DFT results

According to r²SCAN, PtAlIn3Ga in I212121 has an average distance between In and its 10 nearest neighbours of 3.032 Å.

According to GGA-PBEsol, Eu2 In3 Zn1 in #8 has an average distance between In and its 10 nearest neighbours of 3.195 Å and an average distance between Zn and its 10 nearest neighbours of 3.153 Å.